Simulation summary

We ran r2SCAN+rVV10 on the ligand transfer F* + B(CH3)3 → CH3* + BF(CH3)2, which hands CH3 to a top Ga atom (originally bonded to 3 F and 2 O) on fluorinated (010)-oriented beta-phase Ga$_{2}$O$_{3}$, fluorine areal density 11.6×10¹⁴ cm⁻² (periodic surface cell, 1.37 nm² in area) (remark: the surface is metastable, as it has a lower form) and found that its Bader charge of the reacting F at the TS is -0.81 e, its Bader charge of the reacting B at the TS is 2.07 e and its Bader charge of the reacting C at the TS is -0.70 e.
We ran r²SCAN on migration of the S$_{\mathrm{O}}$–v$_{\mathrm{O}}$ pair in zinc oxide (path: the lowest for long-range travel within one plane, charge +2) (remark: a rival form or path lies close; not checked against measurements) and found that its minimum eigenvalue of ΔP$_{ij}$ = P$_{ij}$(saddle) − ⟨P$_{ij}$(ground state)⟩, averaged over orientations, P being the elastic dipole tensor (positive for expansion) is -10.0 eV, its ΔP$_{2}$ (ΔP$_{1}$ ≤ ΔP$_{2}$ ≤ ΔP$_{3}$), principal values of the saddle-point elastic dipole minus the orientation-averaged ground-state dipole, positive = expansive is -3.3 eV and its largest eigenvalue of ΔP$_{ij}$ = P$_{ij}$(saddle) − ⟨P$_{ij}$(ground state)⟩ averaged over orientations (positive for lattice expansion) is 0.2 eV.
When a shorted capacitor of polar (Pca21) Hf0.5Zr0.5O2 (001) between Mo(110) electrodes (8 cation planes thick, ordered alloy, bcc Mo strained to fit the film, single domain, polarization counted from cubic fluorite, with Sn in place of all the outermost cations at its top interface, polarized toward the top interface) is calculated with RPBE on r2SCAN+rVV10 geometries (remark: not checked against measurements; an interface reacted), the ΔΦ$_{Bn}$ (top interface, vs. stoichiometric interface) is 0.25 eV.
When the reactant complex of the gas-phase ligand exchange Co(EtCp)2 + AlH3 → CoH(EtCp) + AlH2(EtCp) (doublet) is calculated with PBE0-D3(BJ)//ωB97X-D3(BJ) (remark: not checked against measurements), the enthalpy relative to the separated reactants at 298 K is -27.2 kJ/mol.
We ran r2SCAN+rVV10 on Ir(111), with a quarter layer of O in fcc hollows (2×2), after adsorbing 11.8 F per nm² (1.02 nm² cell) (remark: a rebuilt layer, which a real surface needn't reach; r2SCAN+rVV10's magnetism here may be an artefact) and found that its back-bond scission count per cell is 15.
We ran RPBE//rev-vdW-DF2 on SiH$_{4}$* → SiH$_{3}$* + H* on Ru(0001) precovered with 6.9 Cl/nm² (slab area 1.02 × 10⁻¹⁴ cm² per cell) (remark: not checked against measurements; it may split as it lands) and found that its Δ$_{r}$E for separately adsorbed species is -0.11 eV.
When the band of the antisymmetric Si-C stretch of CH3 bonded to Si (mixed with the skeletal bend at Si bonded to two C, Cl and O; one mode per cell) at the reacting site after the step O-H* + SiMe3Cl → O-SiMe2Cl* + CH4 on OH-terminated amorphous SiO$_{2}$ (4.1 OH nm⁻²) (computational cell 1.5 nm² in area) is calculated with rev-vdW-DF2 (remark: one small patch, and a learned potential made the glass; the product may have lower forms), the d$_{avg}$ of the bonds involved in the stretching mode is 1.853 Å.
We ran r²SCAN on a nearest-neighbor N$_{\mathrm{O}}$–v$_{\mathrm{O}}$ pair in monoclinic hafnium oxide (P2$_{1}$/c) (on O bonded to 3 Hf at 2.08 Å on average and O bonded to 3 Hf at 2.08 Å on average, magnetization 1 μB per cell at charge +2 and 0 μB per cell at charge +1, not the lowest-energy form at charge +1) (remark: one charge is never the lowest (negative U); the host also self-traps holes; such energies were too low in their lab check) and found that its photon energy of vertical emission on hole capture at charge +1, if radiative is 0.08 eV and its vertical photoionization energy for hole emission from charge state +2 is 2.26 eV.
When the protolysis transition state (PtF$_{6}$ + CH$_{3}$C(O)OH → Pt(CH$_{3}$C(O)O)F$_{5}$ + HF, gas phase) (on the triplet potential energy surface) is calculated with ωB97X-D3(BJ), the breaking Pt–F bond length is 2.44 Å, the MBO of the breaking Pt–F bond is 0.21, the breaking H–O bond length is 5.32 Å, the MBO of the breaking H–O bond is 0.00, the Pt···O separation in the nascent bond is 2.74 Å and the MBO(Pt···O) for the bond being formed is 0.11.
We ran PBE0-D3(BJ) on r2SCAN+rVV10 geometries on one N2 molecule in amorphous-phase La$_{2}$Si$_{2}$O$_{7}$ (at one cell's bottleneck, in a ring of 2 La, 3 Si and 5 O atoms, centred 0.7 Å from the nearest atom of the undisturbed glass, closest contact N to O 2.47 Å) (remark: not checked against measurements; a learned potential made the glass; bonds of the glass change) and found that its permeation barrier (highest point on the lowest-barrier path through the glass, relative to the free gas) is 2.43 eV.
When an O atom (of a hydroxyl; neighbours In at 2.13 Å (which has 6 O), In at 2.19 Å (5 O), In at 2.30 Å (6 O); H at 1.000 Å; 1.0 Å from the defect) at interstitial H (charge +1; as a hydroxyl; nearest metals Ga at 2.5 Å, In at 2.6 Å, In at 2.6 Å, In at 2.9 Å and In at 2.9 Å) in indium gallium oxide (amorphous, 1 In per 2 Ga) (broadening width 1 eV, energies corrected to reproduce the experimental peak in ZnO) is calculated with LAK with a full core hole on r2SCAN geometries (remark: such values missed their lab check; a learned potential made the glass; includes a lasting rearrangement of the glass), the O K-edge absorption onset at a cross section of 0.25 Mb is 533.21 eV, the center of gravity of the O K-edge absorption from 528 to 548 eV is 539.70 eV, the O K-edge XAS peak position (1st of 3 peaks) is 537.1 eV, the O K-edge XAS peak position (peak 2 of 3) is 539.2 eV and the O K-edge absorption peak energy (3rd of 3 peaks) is 544.3 eV.
We ran detailed balance with unit sticking on r2SCAN+rVV10//rev-vdW-DF2 on the AlH(CH$_{3}$)$_{2}$ adsorbate on the Al/Ru-terminated RuAl(110) facet (remark: the same calculation in rev-vdW-DF2 missed its lab check on binding energies; some starts fell apart, so it may be short-lived; the slab's lower magnetic state isn't used) and found that its log₁₀ of the desorption rate coefficient in s⁻¹ at 200 °C is -15.6, its log₁₀ of the desorption rate coefficient in s⁻¹ at 300 °C is -9.9 and its log₁₀ of the desorption rate coefficient in s⁻¹ at 400 °C is -5.8.
We ran binary-encounter-Bethe (BEB) theory on G0W0 levels//ωB97X-D3(BJ) on gaseous Hf(OMe)4(AsH3) (name: (arsine)tetramethoxohafnium) (remark: not checked against measurements) and found that its total electron-impact ionization cross section at 10 eV is 0.101 Å², its total electron-impact ionization cross section at 12 eV is 1.46 Å², its total electron-impact ionization cross section at 15 eV is 4.30 Å², its total electron-impact ionization cross section at 20 eV is 11.0 Å², its total electron-impact ionization cross section at 30 eV is 20.3 Å² and its total electron-impact ionization cross section at 50 eV is 28.0 Å².
We ran r2SCAN+rVV10 on a Hf atom (in C6H18HfN3; bonded to 3 N, and to 2 O of the surface) of the adsorbed product of the step Hf(NMe2)4 → Hf(NMe2)3* + NMe2* on W(110), with half a layer of O in threefold hollows (2×1) (coverage 0.88 per nm²) (remark: the product may have lower forms) and found that its shortest Hf–N bond length is 2.04 Å, its d$_{max}$(Hf–N) is 2.17 Å, its shortest adsorbate–surface Hf–O distance is 2.07 Å, its longest Hf–O(surf) bond length is 2.22 Å and its z − z(top heavy atom of the adsorbate-free surface) is 1.7 Å.
We ran PBEsol (partly with r2SCAN force constants) + T-matrix and Boltzmann transport on the Ir$_{\mathrm{Si}}$ defect in β-silicon nitride (charge state +1, free-carrier scattering neglected, defect concentration 1 × 10²⁰ cm⁻³, directionally averaged) (remark: the same calculation in r2SCAN missed its lab check on dopants that give free carriers; the defect's scattering is probably a little low; this method makes the pure crystal's conductivity far too high; a defect's relative effect may be much too large) and found that its drop in κ$_{lat}$ at T = 300 K is 72 %.
We ran HSE06 on a nearest-neighbor Hf$_{\mathrm{Al}}$–Ti$_{\mathrm{Al}}$ pair in aluminum nitride (charge -1, spin 3/2, about C1 symmetry, nucleus: Al with 4 N at 1.82 to 1.91 Å, 3.18 Å from the atom with the most spin) (remark: the ground state is unsure; the isotropic part lacks core polarization) and found that its smallest-magnitude principal value of the ²⁷Al hyperfine tensor is 11.3 MHz, its ²⁷Al principal hyperfine constant A$_{ii}$ (middle in magnitude) is 11.7 MHz and its largest-magnitude principal value of the ²⁷Al hyperfine tensor is 13.7 MHz.
When a nearest-neighbor F$_{\mathrm{O}}$–Hf$_{\mathrm{Al}}$ pair in theta-alumina (C2/m) (ground-state configuration in each charge state) is calculated with HSE06 (remark: not checked against measurements), the (−/2−) CTL above the VBM is 6.07 eV, the dε(-1/-2)/dP, referenced to the VBM is 14 meV/GPa and the shift per unit pressure of the (-1/-2) trap depth measured from the conduction band edge, E$_{C}$ − E$_{T}$ is 32 meV/GPa.
We ran ωB97X-D3(BJ) on the gas-phase reaction of Sn(N(CH$_{3}$)$_{2}$)4 with HCOOH to form Sn(N(CH$_{3}$)$_{2}$)3(HCOO) and HN(CH$_{3}$)$_{2}$ and found that its bond length r(Sn–N) (reactant 1, reacting bond) is 2.01 Å, its Sn–N Mayer bond order in the first reactant (reacting bond) is 0.87, its first reactant's Hirshfeld charge on tin is 0.66 e, its bond distance d(H–O) (reactant 2, reacting bond) is 0.97 Å and its H-O Mayer BO (reacting bond, reactant 2) is 0.95.
We ran RPBE on Al diffusion along the Σ13 (431)[$\bar{1}$11] symmetric tilt grain boundary in bcc Mo (remark: the same calculation in r2SCAN missed its lab check) and found that its energy of substitutional Al relative to the lowest-energy Al configuration there is 0.00 eV, its excess energy of the Al_Mo–V_Mo defect complex over the most favorable Al state there is 1.53 eV and its ΔE of the Al interstitial or interstitialcy vs. the most stable Al configuration there is 1.55 eV.
When a nearest-neighbor Be$_{\mathrm{C}}$–Mg$_{\mathrm{C}}$ pair in cubic diamond (carbon) (ground-state configuration in each charge state) is calculated with DD-r2SCAN, the (−/2−) CTL above the VBM is 3.27 eV, the dε(-1/-2)/dP, referenced to the VBM is 3 meV/GPa and the shift per unit pressure of the (-1/-2) trap depth measured from the conduction band edge, E$_{C}$ − E$_{T}$ is 2 meV/GPa.
When the gas-phase dissociative electron attachment e⁻ + Pt(OH)(acac) → Pt(acac) + OH⁻ (acac: acetylacetonato) is calculated with PBE0-D3(BJ)//ωB97X-D3(BJ) (remark: not checked against measurements), the 0 K thermochemical limit for the reaction is 2.00 eV.
We ran LAK on r2SCAN geometries on a Ga atom (bonded to 4 O; 3.03 Å from the defect) at an O vacancy holding two H (charge +2; as one H on metal and a hydroxyl; the missing O was bonded to 2 Ga and 1 Zn; nearest metals Zn at 1.7 Å, Ga at 1.8 Å, Ga at 3.0 Å, Ga at 3.1 Å and Ga at 3.6 Å) in amorphous Ga-Zn oxide (Ga:Zn = 1:1) (remark: such values missed their lab check; a learned potential made the glass; includes a lasting rearrangement of the glass) and found that its ⁷¹Ga quadrupolar coupling constant C_Q is -17.8 MHz.
When a nearest-neighbor Fe$_{\mathrm{Ga}}$–H$_{\mathrm{i}}$ pair in gallium nitride (ground-state configuration in each charge state) is calculated with HSE06 (remark: not checked against measurements), the (+/0) CTL above the VBM is 1.40 eV, the dε(+1/0)/dP, referenced to the VBM is 3 meV/GPa and the shift per unit pressure of the (+1/0) trap depth measured from the conduction band edge, E$_{C}$ − E$_{T}$ is 36 meV/GPa.
We ran optB88-vdW//rev-vdW-DF2 on the reaction H2* + Br* → HBr* + H* on Si/Ti-terminated C54-TiSi2(131) (axes a < b < c) (remark: not checked against measurements) and found that its Δ$_{r}$E for separately adsorbed species is 1.64 eV.
When Mg on Au's site in AuAl2 (Fm-3m) (rich limits set by the pure elements or spontaneous vacancies, ignoring other compounds) is calculated with r²SCAN (remark: not checked against measurements), the defect formation energy of dissolved Mg, Au-rich chemical potentials, bulk Mg reference is 3.16 eV and the defect formation energy of dissolved Mg, Al-rich chemical potentials, bulk Mg reference is 1.70 eV.
When the product complex of the gas-phase ligand exchange Ru(CH3)Cl3 + Al(CH3)3 → Ru(CH3)2Cl2 + Al(CH3)2Cl (singlet) is calculated with ωB97X-D3(BJ), the aluminum–chlorine distance for the bond that the reaction forms is 2.23 Å and the Al-Cl Mayer bond order (bond formed by the reaction) is 0.69.
We ran binary-encounter-Bethe (BEB) theory on G0W0 levels//ωB97X-D3(BJ) on gaseous BCl2(NMe3) (name: dichloro(trimethylamine)boron) (remark: not checked against measurements) and found that its total electron-impact ionization cross section at 50 eV is 19.9 Å², its total electron-impact ionization cross section at 70 eV is 20.7 Å², its total electron-impact ionization cross section at 100 eV is 19.9 Å², its total electron-impact ionization cross section at 200 eV is 15.5 Å², its total electron-impact ionization cross section at 500 eV is 8.91 Å² and its total electron-impact ionization cross section at 1000 eV is 5.36 Å².
When the reaction AlH3(N(CH3)3)* → AlH2(N(CH3)3)* + H* on Al-terminated θ-CuAl2(001) precovered with 6.2 I per nm² (slab area 1.46 × 10⁻¹⁴ cm² per cell) is calculated with harmonic transition-state theory on r2SCAN+rVV10//rev-vdW-DF2 (remark: the same calculation in rev-vdW-DF2 missed its lab check on clean surfaces' barriers; any barrier to entering the layer is left out; may be too fast, as any rise to the separated fragments isn't counted), the common logarithm of the reaction probability per surface collision from the gas phase at 300 °C, layer blocking not included is -1.9.
When a Zn atom (bonded to 5 O at 2.00 to 2.24 Å) in amorphous In-Zn oxide (In:Zn = 2:1) (defect-free, quenched sample 4) is calculated with r2SCAN with semicore states (remark: such values missed their lab check; a learned potential made the glass), the QCC C_Q for Zn-67 is 18.6 MHz.
When a 6-layer stack of MoS2 in AbA BcB CaC BcB CaC BcB stacking (sites lettered from the bottom, anions in capitals) is calculated with rev-vdW-DF2 with spin-orbit coupling (remark: not checked against measurements), the VBM at Γ relative to the vacuum level above is -5.476 eV, the fraction of the VBM state localized on layer 1 from the bottom is 2 %, the fraction of the VBM state localized on layer 2 from the bottom is 13 %, the fraction of the VBM state localized on layer 3 from the bottom is 31 %, the fraction of the VBM state localized on layer 4 from the bottom is 30 % and the fraction of the VBM state localized on layer 5 from the bottom is 20 %.
When Pt on Si's site next to interstitial F in diamond cubic Si (Fd-3m) (in its lowest form at each charge) is calculated with DD-r2SCAN, the defect relaxation volume for q = 0 is 11.1 Å^3, the min. slope of formation energy vs. (001) biaxial tensile strain across orientational variants of the defect, charge 0 is -131 meV/%, the max. slope of formation energy vs. (001) biaxial tensile strain across orientational variants of the defect, charge 0 is 2 meV/%, the strain sensitivity of the defect formation energy under [110] uniaxial tensile stress, signed minimum over orientations (q = 0) is -133 meV/% and the strain sensitivity of the defect formation energy under [110] uniaxial tensile stress, signed maximum over orientations (q = 0) is 10 meV/%.
When a nearest-neighbor N$_{\mathrm{C}}$–v$_{\mathrm{Si}}$ pair in 3C-silicon carbide (3C polytype, charge -1, spin 1, about C3v symmetry, nucleus: Si with 4 C at 1.83 to 1.91 Å, 1.83 Å from the atom with the most spin, mean of 6 alike) is calculated with DD-PBE0 on HSE06 geometries (remark: the isotropic part lacks core polarization), the isotropic HFCC of ²⁹Si is 10.0 MHz and the ²⁹Si dipolar hyperfine coupling T (A∥ = a$_{iso}$ + 2T) is -0.46 MHz.